First-principles data

According to r2SCAN+rVV10 on rescaled r2SCAN geometries, a H interstitial defect (H_i) in AlCTi2 (P63/mmc) (P_H2 = 1 bar, solid solution only, compounds not considered) (remark: not checked against measurements) has a log₁₀ solubility of H (H/host atomic ratio) at 800 °C of -2.2.

According to transition-state theory on rev-vdW-DF2//r2SCAN+rVV10, the reaction Ru(tmm)(CO)3 → Ru(tmm)(CO)2* + CO (Ru(tmm)(CO)3 = tricarbonyl(trimethylenemethane)ruthenium) at a full inhibitor layer of bis(dimethylamino)dimethylsilane (bound by SiMe2(NMe2)2 + H* → SiC4H12N* + C2H7N; 2.0 per nm²), less one molecule per cell, on β-Si3N4(0001) with 6.0 OH and 6.0 NH per nm² (1.50 nm² cell, gas at 10 Pa) (remark: not checked against measurements; the reference layer relaxed to a lower form; the slab has a lower form; with estimated vibrations) has an Arrhenius activation energy for reaction from the adsorbed state (250 °C) of 1.70 eV, a base-10 logarithm of the unimolecular rate constant from the adsorbed state in s⁻¹ at 250 °C of -2.8, a log10 of the reverse rate constant in s⁻¹ at 250 °C of 10.3 and a log10 of the reactive uptake coefficient at 250 °C of -15.2.

According to r2SCAN, HfO2 in the polar orthorhombic Pca2_1 structure with La replacing 12.5% and Ce replacing 6.25% of the cations, charge-balanced by vacancies on 3.12% of the O sites (σ = 0, one Hf26La4Ce2O62 SQS supercell, coherent polarization reversal with polar/spacer layer exchange) (remark: not checked against measurements; the polar phase is strongly distorted) has a ferroelectric switching barrier of 31.7 meV per formula unit, an energy difference between the reversed and initial states at fixed dopant positions of 9.8 meV per formula unit and a half of the polarisation reversal 2P_s along the c-axis of 29.5 μC cm⁻².

At the r2SCAN level, CdTe (F-43m) (tensile loading in the [100] direction, uniaxial stress state) (remark: past the first instability in r2SCAN) shows a lateral strain in the [010] direction at 32.5% elongation of -9.1 %, a lateral strain in the [010] direction at 35% elongation of -9.5 %, a lateral strain in the [010] direction at 37.5% elongation of -9.8 %, a lateral strain in the [010] direction at 40% elongation of -10.2 %, a lateral strain in the [010] direction at 42.5% elongation of -11.0 % and a lateral strain in the [010] direction at 45% elongation of -11.8 %.

According to rev-vdW-DF2, Sc(CH3)I2* + H* → ScI2* + CH4* on Al3Sc(111) (Al/Sc termination) (remark: this method puts whole depositions too far uphill) has a reaction energy for separately adsorbed reactants and products of 0.15 eV.

According to RPBE//rev-vdW-DF2, Mo(C6H6)2 adsorbed on Mo(110) precovered with 11.4 O per nm² (1.75 nm² cell) (remark: the same calculation in rev-vdW-DF2 missed its lab check on clean surfaces; includes a transfer of charge that depends on the cell, and is probably overstated; the layer has a lower arrangement that the search missed; it binds differently on the clean surface) has an adsorption energy difference from the bare surface (positive if weaker) of -0.75 eV.

At the r2SCAN level, Sn-doped 4H-SiC (P6₃mc, 1.0×10²¹ cm⁻³, 2.08% of Si sites substituted) (neutral dopants periodically arranged on hexagonal sites (4 C neighbors, symmetry 3m), undoped lattice constants from r2SCAN, SOC omitted) (remark: not checked against measurements; another form is close in energy, and other methods may prefer it) shows a free carriers per dopant in the host bands of 0.00.

At the binary-encounter-Bethe (BEB) theory on Hartree-Fock orbitals with an ωB97M-V threshold level, gaseous NbO2 (name: niobium dioxide) (remark: not checked against measurements; Hartree-Fock's electronic state may differ from DFT's) shows a total electron impact ionisation cross-section at 50 eV of 6.72 Å², a total electron impact ionisation cross-section at 70 eV of 7.26 Å², a total electron impact ionisation cross-section at 100 eV of 7.28 Å², a total electron impact ionisation cross-section at 200 eV of 6.09 Å², a total electron impact ionisation cross-section at 500 eV of 3.75 Å² and a total electron impact ionisation cross-section at 1000 eV of 2.32 Å².

According to PBE0-D3(BJ)//ωB97X-D3(BJ), the gas-phase dissociative electron attachment e⁻ + dmap → (CH3)2NCH2C(O)CH3 + H⁻ (parent molecule: 1-dimethylamino-2-propoxyl radical) (remark: not checked against measurements) has a thermodynamic threshold (T = 0 K) of 0.18 eV.

At the PBEsol ΔSCF on r2SCAN+rVV10 geometries level, a C atom (in C3H10NSi; bonded to 3 H and Si; one of 3 alike) of reacted SiMe3(NHSiMe3) (split into C3H9Si (on Si) and C3H10NSi (on Si)) on adsorbate-free Si(100) with buckled Si-Si dimers in a p(2×2) arrangement (adsorption density 0.85 nm⁻²) (remark: not checked against measurements; other products may be lower) shows a core-level C 1s binding-energy shift (relative to C bonded to 3 H and Si in gaseous SiMe3(NHSiMe3)) of -0.76 eV.

According to LAK on r2SCAN geometries, a Ga atom (neighbours O at 1.82, 1.84, 1.85 and 1.85 Å; nearest metal Ga at 3.09 Å; 3.67 Å from the defect) at an O vacancy holding one H (charge 0; as H on metal; the missing O was bonded to 3 Ga; nearest metals Ga at 1.6 Å, Ga at 1.8 Å, Ga at 2.3 Å, Ga at 3.4 Å and Ga at 3.5 Å) in amorphous Ga-Zn oxide (Ga:Zn = 5:1) (remark: not checked against measurements; a learned potential made the glass; the isotropic part lacks core polarization; this form is never the stable one in HSE06) has a Fermi contact term of the ⁶⁹Ga nucleus of 48.2 MHz, a gallium-69 principal hyperfine value of least magnitude of 45.6 MHz, an intermediate-magnitude principal component of the gallium-69 hyperfine interaction of 45.9 MHz and a principal ⁶⁹Ga HFCC (largest in magnitude) of 53.2 MHz.

According to transition-state theory on r2SCAN+rVV10, tetrakis(dimethylamido)hafnium adsorbed on a full inhibitor layer of butylphosphonic acid (bound by BuPO3H2 + OH* → PC4H10O3* + H2O; 4.7 per nm²), less one molecule per cell, on amorphous Ta2O5 with 4.7 OH per nm² (1.27 nm² cell, gas at 10 Pa) (remark: not checked against measurements; one patch of a glass that a learned potential made; the reference layer relaxed to a lower form; the slab has a lower form; with estimated vibrations) has a log10 of the equilibrium fractional coverage of the molecular (non-dissociated) precursor state at 250 °C, ignoring its reactions of -7.4.

At the PBE0-D3(BJ)/SMD//B3LYP-D4 level, the aqueous cleavage of the Si-N bond of Si(SiH3)(NH2)2-NHSiH3 (a cluster model of silicon-rich nitride) by HF with H3O⁺ (3 additional explicit water molecules, 1 M preassociated etchant, alternative associative pathway, not the lowest path found) (remark: this method missed its lab check; ωB97M-V's Si-N barriers are far below those from measured etch rates) shows a Gibbs free energy barrier at 25 °C (largest rise from the reactants or any preceding minimum) of 42.6 kJ mol⁻¹.

At the optB88-vdW//rev-vdW-DF2 level, *CHNC(CH₃)NC → *CNC(CH₃)NC + *H over Rh(111) (remark: the same calculation in rev-vdW-DF2 missed its lab check; no saddle, as the path falls straight to the products) shows a barrier along the proposed path, relative to the adsorbed reactant of 0.74 eV.

At the r2SCAN level, Cu migration by the vacancy mechanism in ZrN (Fm-3m) (on N's site, paired with a vacancy of N) shows a Bader charge on Cu at the saddle point of -1.27 e, a magnetic moment of Cu at the transition state of 0.0 Bohr magnetons, a saddle-point relaxation volume of 17.0 Å³, a d_min(Cu-N) at the TS of 1.99 Å and a d_min(Cu-Zr) at the TS of 2.41 Å.

At the HSE06 ΔSCF on r2SCAN+rVV10 geometries level, an N atom (bonded to 2 C and Sn; one of 3 alike) of gaseous (tert-butyl)tris(dimethylamido)tin (Sn(tBu)(NMe2)3) (isolated molecule) shows a N 1s BE (vs. E_vac, one-point calibration to experiment) of 403.23 eV and a ΔBE(N 1s) vs. gas-phase NH3 (reference N bonded to 3 H) of -2.29 eV.

At the LDA level, a bilayer of H-MoSTe (Te-Mo-S from the bottom) on WSe2 in AbA AbA stacking (site order bottom to top, uppercase = anion, coherently strained layers) (remark: not checked against measurements) shows a total energy referenced to the AbA BcB-stacked structure of 62.01 meV per unit cell, an interlayer gap Δz between the interfacial atomic planes of 3.991 Å and a Δφ (electrostatic potential in vacuum, above minus below) of -1356.2 mV.

At the TASK on r2SCAN+rVV10 geometries level, the Al(001)/P4mm-BaTiO3(001)/Al(001) junction in short circuit (16 cation planes thick, ending in TiO2 below and BaO above, fcc Al strained to fit the film, abrupt single-domain model, polarized away from the top interface) (remark: the same calculation in HSE06 missed its lab check; an electrode reconstructed; carriers spilled into the film in r2SCAN+rVV10, so barriers and fields reflect a pinned band edge, not the interface) shows an electron SBH at the interface on the tail side of the polarization vector of -0.39 eV, an electron Schottky barrier height with polarization pointing toward the interface of -0.11 eV, a hole barrier Φ_h at the interface with negative bound polarization charge of 3.00 eV and a Φ_p (P pointing toward the interface) of 2.72 eV.

At the rev-vdW-DF2 on r2SCAN+rVV10 geometries level, one Nb atom on an ideal, vacancy-free GaSe ML membrane (freestanding) (remark: not checked against measurements; the top is a crossing of two electronic states; a trap on the path costs more to leave; the highest hop lies on one face, not in the crossing; this method shows no barrier at that structure) shows a cross-layer diffusion barrier starting at the landing site of -0.07 eV.

At the BEEF-vdW on rev-vdW-DF2 geometries level, an ordered monolayer of the carboxylic acid C13H10O2 (R-COOH → RCOO* + ½ H2, R = biphenyl-4-yl) on bare TiN(100) surface (grafting density 3.74 molecules/nm², 1 per simulation cell) (remark: this kind of calculation missed its lab check; such changes were mostly too negative) shows a work function shift ΔΦ on coating of -0.03 eV.

According to PBEsol on HSE06 geometries, a Ca atom occupying an In lattice site (CaIn) in cubic In2O3 (charge +1, spin 1, on the In site with 6 O at a mean 2.18 Å, about Ci symmetry, nucleus: O with 2 In at 2.15 to 2.23 Å and 1 Ca at 2.37 Å, with the most spin, mean of 2 alike) (remark: a lower, rearranged state exists) has an a_iso(¹⁷O) of -9.36 MHz, an electron–nuclear dipolar coupling constant T for ¹⁷O (A∥ = A_iso + 2T) of -36.4 MHz, a ¹⁷O C_Q of -7.86 MHz and a ∫(ρ↑ − ρ↓) dV over the atom's Voronoi cell of 0.495 electrons.

At the r2SCAN-D4//ωB97X-D3(BJ) level, the gas-phase dissociation TaF4(SMe) → TaF3(SMe) + F (remark: not checked against measurements) shows a BDE at 0 K of 6.04 eV.

At the a collision-limit estimate on PBE0-D3(BJ) level, the gas-phase reaction BMe3(NH2Me) → BMe3 + MeNH2 (remark: not checked against measurements; at the collision or kT/h limit) shows a log10 k_∞ (s⁻¹), upper bound, 400 °C of 13.1.

At the optB88-vdW//r2SCAN+rVV10 level, the reaction O-H* + HfCp(NMe2)3 → O-Hf(C5H5)(NMe2)2* + HNMe2 (HfCp(NMe2)3 = (cyclopentadienyl)tris(dimethylamido)hafnium) at a full inhibitor layer of trichloro(propyl)silane (bound by Si(nPr)Cl3 + H* → SiC3H7Cl2* + HCl; 2.5 per nm²) on amorphous HfO2 with 6.7 OH/nm² (surface cell area 1.19 nm²) (remark: not checked against measurements; one patch of a glass that a learned potential made) shows a net reaction energy with reactants and products at infinite separation of 1.10 eV.

At the DD-PBE0 on HSE06 geometries level, a Ti atom occupying a Zr lattice site (TiZr) in monoclinic O2Zr (P21/c) (charge +2, spin 1, about C1 symmetry, nucleus: O with 3 Zr at 2.06 to 2.14 Å, 4.99 Å from the atom with the most spin) (remark: a lower, rearranged state exists) shows an a_iso(¹⁷O) of -2.78 MHz, an electron–nuclear dipolar coupling constant T for ¹⁷O (A∥ = A_iso + 2T) of -3.62 MHz and a ∫(ρ↑ − ρ↓) dV over the atom's Voronoi cell of 0.041 electrons.

According to RPBE + dilute-defect thermodynamics, Al3Y (P63/mmc) (Y-rich by 0.2 at.%) (remark: the same calculation in r2SCAN missed its lab check on diffusion in compounds) has an apparent activation energy for diffusion parallel to c by the Al vacancy mechanism at 300 °C, formation and migration energies combined of 1.60 eV, an effective activation energy for diffusion along c via the Al antisite-vacancy pair at 300 °C (formation + migration) of 10.00 eV, an effective activation energy for diffusion along c via the Y antisite-vacancy pair at 300 °C (formation + migration) of 1.34 eV and a Q_eff (Al interstitial, ∥ c, 300 °C), formation plus migration of 3.94 eV.

At the r2SCAN+rVV10 level, the reaction Si-N + NH3 → Si-NH2 + H-N of one molecule with one Si-N bond in non-crystalline SiCN hydrogenated to 21 at.% H (cell formula Si46N32C26H28) (one typical site, d(Si–N) = 1.73 Å, ∠Si–N–Si = 123° and 126° to this bond, attacked Si coordination 1 H + 2 N + 1 C, leaving N coordination 3 Si) (remark: barely checked against measurements; the glass is a bond-switching model; this glass's gap and easiest reactions may be those of defects; probably about 0.2 eV too low, to judge by coupled cluster on molecules; the attacked bond doesn't fully break) shows an E_TS (vs. free gas + empty glass) of 2.76 eV.

According to PBEsol ΔSCF on r2SCAN+rVV10 geometries, a C atom (bonded to 2 O and C, and to Al of the surface) of intact adsorbed acetic acid on bare Al(111) surface (adsorption density 0.91 nm⁻²) (remark: not checked against measurements) has a C 1s binding energy shift with respect to C bound to 2 O and another C in gaseous AcOH (adsorbate-free surface's work function added) of -4.43 eV.

According to r2SCAN, a Ga atom (bonded to 5 O; to 4 O without the defect; 3.84 Å from the defect) at an O vacancy holding one H (charge -1; as H on metal; the missing O was bonded to 1 In, 1 Ga and 1 Zn; nearest metals Zn at 1.8 Å, In at 2.3 Å, Ga at 2.8 Å, Zn at 3.2 Å and Ga at 3.5 Å) in amorphous In-Ga-Zn-O (In:Ga:Zn = 1:3:2) (remark: such values missed their lab check; a learned potential made the glass; metals trap two of the electrons, and in HSE06 such forms are almost never as stable as charge +1; includes a lasting rearrangement of the glass) has a C_Q(⁷¹Ga) of -15.1 MHz and a η_Q of 0.70.

According to r2SCAN, a Si dangling bond (backed by two Si and one O) with P in place of the Si near the interface of La-doped HfO2/SiO2 on Si(001) (in the silicon layer, 0.4 Å away from interface 4 with SiO2, bottom (001) face) (remark: one site in one model; one charge is only metastable; the same calculation in HSE06 missed its lab check) has a Fermi energy relative to the Si VBM at which charge states 0 and -2 are equally stable of 1.56 eV.

According to PBEsol + Boltzmann transport with a constant relaxation time, Ca2GeIn2Sr (Cmcm) (r2SCAN-relaxed structure, a < b < c) (remark: the same calculation in r2SCAN missed its lab check on Hall coefficients for a constant mean free path; so anisotropic that a polycrystal's value can lie far from the mean) has an ordinary R_H at 295 K (H ∥ a, low-field limit, negative if electron-like) of 14.1 ×10⁻¹⁰ m³/C, a weak-field ordinary Hall coefficient at 295 K with the magnetic field along the b axis of -4.15 ×10⁻¹⁰ m³/C, an ordinary Hall coefficient R_0 in the low-field limit (T = 295 K, H ∥ c, negative for electrons) of -10.4 ×10⁻¹⁰ m³/C and a direction-averaged ordinary low-field Hall coefficient R_H at 295 K (negative for electrons) of -0.174 ×10⁻¹⁰ m³/C.

At the RPBE//rev-vdW-DF2 level, the reaction Ta(Cp)* → Ta* + (Cp)* on Si-terminated TaSi2(10-12) (remark: the saddle has no imaginary mode on a rigid slab; DFT didn't follow the whole path; the top lies below the separated reactants or products) shows an activation energy from the adsorbed reactant of 2.43 eV.